Q: What does PBEsol give for PdCo₂RuSi₈ [Pmmm]?
A: The atomic volume is 13.8 Å3/atom.